| Crystal | Space group | Method | Effective mass of electrons [m_e] |
|---|---|---|---|
| Zn₂CdHg₃O₆ | P1 | HSE | 0.08 |